Simulation summary

Compound & Space group & System & Functional & Remark & Isotropic ²⁹Si hyperfine coupling a [MHz] & Axial ²⁹Si hyperfine coupling b (A∥ = a + 2b) [MHz] \\
\hline
Si-I & - & (In$_\text{Si}$–Ni$_\text{i}$) defect complex, charge 0, spin 1/2, about Cs symmetry, nucleus: Si with 4 Si at 2.33 to 2.45 Å and 1 Ni at 2.37 Å, 2.37 Å from the atom with the most spin, mean of 2 alike & HSE06 & the isotropic part lacks core polarization & 14.4 & 1.41 \\
4H-SiC & - & (Mg$_\text{Si}$–P$_\text{Si}$) defect complex, 4H polytype, charge 0, spin 1/2, on the quasi-cubic site of Si and the quasi-cubic site of Si, about C1 symmetry, nucleus: Si with 4 C at 1.87 to 1.89 Å, 1.87 Å from the atom with the most spin & r²SCAN on HSE06 geometries & the isotropic part lacks core polarization & 25.3 & 0.42 \\
diamond-cubic Ge & Fd-3m & Si on Ge's site next to interstitial H, at the measured lattice, charge 0, spin 1/2, about C3v symmetry, nucleus: Si with 1 H at 1.59 Å and 3 Ge at 2.37 to 2.38 Å, part of the defect, 3.32 Å from the atom with the most spin & HSE06 & this charge is never the stable one; probably depends on the cell's size; the isotropic part lacks core polarization & -151 & -24.4 \\
low quartz (SiO$_{2}$) & - & Hg$_\text{Si}$, charge +1, spin 3/2, about C1 symmetry, nucleus: Si with 4 O at 1.60 to 1.67 Å, 1.67 Å from the atom with the most spin & PBEsol on HSE06 geometries & a lower, rearranged state exists; the ground state is unsure; the isotropic part lacks core polarization & 10.7 & -0.43 \\
beta-Si$_{3}$N$_{4}$ & - & Os$_\text{Si}$, charge +2, spin 1, about Cs symmetry, nucleus: Si with 4 N at 1.71 to 1.76 Å, 3.02 Å from the atom with the most spin, mean of 2 alike & r²SCAN on HSE06 geometries & the ground state is unsure; the isotropic part lacks core polarization & -4.83 & -1.17 \\
ZrSiO4 & I41/amd & P on Si's site, charge -2, spin 1/2, about C1 symmetry, nucleus: Si with 4 O at 1.66 to 1.74 Å and 1 P at 2.45 Å, 2.45 Å from the atom with the most spin & DD-PBE0 on HSE06 geometries & this charge is never the stable one; the isotropic part lacks core polarization & -40.2 & -4.63 \\
zircon-type HfSiO$_{4}$ & - & (F$_\text{O}$–P$_\text{Si}$) defect complex, charge +1, spin 1/2, about Cs symmetry, nucleus: Si with 4 O at 1.62 to 1.65 Å, 2.71 Å from the atom with the most spin & HSE06 & this charge is never the stable one; the isotropic part lacks core polarization & 16.9 & -1.03 \\
zinc-blende SiGe & F-43m & interstitial vanadium (V, which isn't a vacancy), an ordered alloy, charge +2, spin 3/2, about Td symmetry, nucleus: Si with 4 Ge at 2.39 to 2.40 Å, 4.62 Å from the atom with the most spin, mean of 12 alike & HSE06 & the isotropic part lacks core polarization & 0.57 & 0.16 \\
HfZrO4 & Pc & Al on Hf's site next to Si on Hf's site, polar orthorhombic phase, Hf and Zr in alternate (001) planes, charge 0, spin 1/2, about C1 symmetry, nucleus: Si with 4 O at 1.67 to 1.70 Å, part of the defect, 2.86 Å from the atom with the most spin & HSE06 & a lower, rearranged state exists; the isotropic part lacks core polarization & 1.35 & -0.42 \\
sinoite (Si$_{2}$N$_{2}$O) & - & (N$_\text{O}$–O$_\text{N}$) defect complex, charge +1, spin 1/2, about C1 symmetry, nucleus: Si with 4 N at 1.70 to 1.72 Å, 1.7 Å from the atom with the most spin & DD-PBE0 on HSE06 geometries & the isotropic part lacks core polarization & 31.1 & -0.91 \\